{"compound": "orthorhombic LiAsF6·H2O", "space_group": "Imma", "method": "r²SCAN+rVV10", "net magnetic moment [μB per atom]": 0.00}
{"compound": "orthorhombic ZnRb2Cl4", "space_group": "Pnma", "method": "r²SCAN", "formation energy [eV per atom]": -1.94}
{"compound": "cinnabar-type HgSe", "method": "strained cells' stresses (r²SCAN+rVV10)", "longitudinal modulus, as AMSET was given it [GPa]": 44}
{"compound": "Sr3Ga2O6", "space_group": "I4/mmm", "method": "r²SCAN", "shear modulus [GPa]": 61, "Young's modulus [GPa]": 158}
{"compound": "monoclinic Ca4YO10B3(001) slab", "space_group": "Cm", "method": "r²SCAN+rVV10", "surface energy [J/m²]": 1.24}
{"compound": "orthorhombic ZrY3N4", "space_group": "Cmmm", "method": "r²SCAN", "phonon-limited resistivity at 300 K along the best direction in r2SCAN [μΩ cm]": 16.22, "ratio of the highest to the lowest resistivity by direction in r2SCAN": 1.03, "phonon-limited resistivity at 77 K by Ziman's formula in r2SCAN [μΩ cm]": 0.97, "rise of the phonon-limited resistivity with temperature at 300 K in r2SCAN [% per K]": 0.468, "Drude lifetime of the electrons at 300 K in r2SCAN [fs]": 12.9, "plasma energy in r2SCAN [eV]": 4.80}
{"compound": "Fe5Nb(PO4)6", "space_group": "R3", "method": "r²SCAN+U", "calculated band gap [eV]": 1.67}
{"compound": "hexagonal In3Ti4", "space_group": "P6_3/m", "method": "r²SCAN", "density [g/cm³]": 6.61, "energy above competing phases [meV/atom]": 82, "cohesive energy [eV/atom]": 3.87, "states at Fermi level [per eV per atom]": 0.45}
{"compound": "rhombohedral Hf3O", "space_group": "R-3c", "method": "r²SCAN", "lowest plasma frequency of any direction [eV]": 1.79, "highest plasma frequency of any direction [eV]": 2.78, "plasma frequency along a [eV]": 1.79, "plasma frequency along b [eV]": 1.79, "plasma frequency along c [eV]": 2.78, "root-mean-square Fermi velocity [10⁵ m/s]": 3.58}
{"compound": "Sr4Cu2O7", "space_group": "Cmmm", "method": "r²SCAN+rVV10", "shear modulus [GPa]": 34, "Young's modulus [GPa]": 86}
{"compound": "Cu2Ag7", "space_group": "I4/mmm", "method": "r²SCAN", "net magnetic moment [μB per atom]": 0.00}
{"compound": "Cd2MoO4(SeO3)", "space_group": "P21", "method": "r²SCAN", "calculated least direct gap [eV]": 4.04}